First-principles data

- a-Ga-Zn-O (cation ratio Ga:Zn = 5:1), Ga atom (bonded to 4 O; 2.85 Å from the defect) at interstitial H (charge -1; as H on metal; nearest metals Zn at 1.6 Å, Ga at 1.8 Å, Ga at 2.7 Å, Ga at 2.8 Å and Ga at 2.8 Å): HSE06 on r2SCAN geometries (remark: such values missed their lab check; a learned potential made the glass; usually not the lowest form at this charge) C_Q(⁷¹Ga) 25.2 MHz
- a-Ga-Zn-O (cation ratio Ga:Zn = 1:1), Ga atom (bonded to 4 O; 2.58 Å from the defect) at interstitial H (charge +1; as a hydroxyl; nearest metals Zn at 2.3 Å, Ga at 2.6 Å, Ga at 2.6 Å, Zn at 2.6 Å and Zn at 2.7 Å): DFT (r2SCAN) (remark: such values missed their lab check; a learned potential made the glass) C_Q(⁷¹Ga) -13.6 MHz, EFG tensor asymmetry 0.64